DFT results

[transition-state theory on HSE06-D3(BJ)//r2SCAN+rVV10] otherwise adsorbate-free Si(001)-(2×1), reaction C2H5* → H* + C2H4(g) (β-hydride elimination; the group's β H atom goes to a surface Si atom that is two bonds from its site) at the two atoms of one dimer (Si-C2H5 and Si-H), A = 2.36 nm² per surface cell (remark: not checked against measurements; a state with two lone dangling bonds may have a lower, spin-polarized form): decadic logarithm of the kinetic constant for passing over the barrier, k in s⁻¹, at 400 °C = -1.4, decadic logarithm of the kinetic constant for passing over the barrier, k in s⁻¹, at 600 °C = 2.0, decadic logarithm of the kinetic constant for passing over the barrier, k in s⁻¹, at 800 °C = 4.1, decadic logarithm of the kinetic constant for passing over the barrier, k in s⁻¹, at 1000 °C = 5.6
[DFT (PBEsol)] yttrium-doped wurtzite Al0.75Sc0.25N (16.7% of cation sites), (0001)-oriented film at +1% biaxial strain, single Al28Sc12Y8N48 special quasirandom structure, lowest unconstrained polarization-switching path found for 48 formula units (remark: not checked against measurements): energy barrier for polarization reversal = 38.9 meV per formula unit
[transition-state theory on ωB97M-V//r2SCAN+rVV10] non-crystalline Si3N4 with 4.3 surface NH2 and 4.3 surface NH per square nanometer, reaction N-H* + HfCl4 → N-HfCl3* + HCl at a full inhibitor layer of 1,2,4-triazole (bound by triazole + NH2* → C2H2N3* + NH3; 3.4 per nm²), 10 Pa gas pressure, 1.16 nm² cell (remark: not checked against measurements; its edge-sharing tetrahedra may be unusually reactive; one patch of a glass that a learned potential made; the slab has a lower form; with estimated vibrations): Arrhenius activation energy of the surface reaction starting from the adsorbed state at 250 °C = 2.07 eV, common logarithm of the forward reaction rate coefficient (per second, from the adsorbed state) at 250 °C = -6.9, log k_b (base 10, backward reaction, s⁻¹) at 250 °C = 7.6, E_A (Arrhenius) for volatile product desorption at 250 °C = 0.30 eV, common logarithm of k_des in s⁻¹ for the volatile product at 250 °C = 12.9, log10 of the reactive uptake coefficient at 250 °C = -7.7
[DFT (PBEsol)] Sr-doped tetragonal HfO2 (P42/nmc, 6.25% cation substitution, 3.12% of O sites vacant for charge compensation) with dopants sequentially filling adjacent cation planes perpendicular to the b axis of the polar phase, Hf30Sr2O62 supercell, zero stress (remark: not checked against measurements; the tetragonal cell is distorted, and is tetragonal only on average): pseudocubic short-axis length = 5.099 Å, pseudocubic lattice parameter b_pc, with a_pc ≤ b_pc ≤ c_pc = 5.110 Å, longest pseudocubic lattice parameter = 5.110 Å
[DFT (r2SCAN)] amorphous InGaZnO4 generated with a cooling rate of 270 K/ps, 96 O atoms, non-defective cell, melt-quench realization 4 (remark: not checked against measurements; a learned potential made the glass): O 1s XPS binding energy shift from the all-O average (initial-state approximation, mean of the 5 sites bonded to 1 In and 3 Ga) = 0.25 eV, average initial-state O 1s binding energy shift of the 7 atoms coordinated by 1 In, 1 Ga and 1 Zn relative to the overall O average = -0.27 eV, average initial-state O 1s binding energy shift of the 7 atoms coordinated by 1 In, 1 Ga and 2 Zn relative to the overall O average = 0.12 eV, O 1s XPS binding energy shift from the all-O average (initial-state approximation, mean of the 5 sites bonded to 1 In and 3 Zn) = -0.14 eV
[DFT (PBEsol)] S-for-Si substitution at the (131) twin interface in TiSi2 with the C54 structure, 0.73 nm² of boundary area per solute atom, cell axes in order of increasing length a, b, c (remark: not checked against measurements): change in ideal work of separation per segregant atom, Rice-Wang thermodynamic model, segregant remaining at its as-fractured site (negative if embrittling) = -0.97 eV
[DFT (r2SCAN)] amorphous InGaZnO_x (In/Ga/Zn molar ratio 2/2/1), Zn atom (bonded to 5 O; to 6 O without the defect; 2.67 Å from the defect) at interstitial H (charge -1; as a hydroxyl; nearest metals Zn at 2.3 Å, Zn at 2.4 Å, Ga at 2.7 Å, Zn at 2.7 Å and Ga at 2.7 Å) (remark: not checked against measurements; a learned potential made the glass; the structure isn't a minimum in HSE06; metals trap two of the electrons, and in HSE06 such forms are almost never as stable as charge +1; without the cell's charged background, about 0.2 eV higher per unit of positive charge; with the core hole its sign may differ): initial-state zinc 1s core-electron binding energy minus its mean value in the film without defects = 0.19 eV, change in the atom's initial-state Zn 1s binding energy on introducing the defect = 0.27 eV
[RPBE//rev-vdW-DF2] reaction SiCl* + H* → HCl* + Si* on Mo/Si-terminated tetragonal MoSi2(110) (remark: only an estimate, as no saddle converged): activation barrier with respect to the separately adsorbed reactants = 1.19 eV